{"formula": "GdDyS2Br2", "sg": "Pmm2", "xc": "r2SCAN+rVV10", "net magnetisation (Dy-4f moments not included) [μB per formula unit]": 0.00}